{"formula": "Ta4CoCuAl4", "sg": "Amm2", "xc": "PET-OMat-S (machine-learned potential)", "remark": "without LO-TO splitting", "highest zone-center phonon frequency [cm⁻¹]": 344}